Calculated properties

GGA-PBEsol run on cubic magnesium telluride (F-43m), (001)-plane biaxial strain: -0.8% (remark: without LO-TO splitting) finished: highest optical phonon frequency at Γ = 242 cm-1; vs experimental value: unstrained MgTe (phase not stated): zone-centre TO phonon 235 cm⁻¹ (300 K, Raman spectroscopy)
PET-OMat-S (machine-learned potential) run on cubic nickel disilicide (Fm-3m) finished: lowest zone-centre optic mode frequency (negative when imaginary) = 292.4 cm-1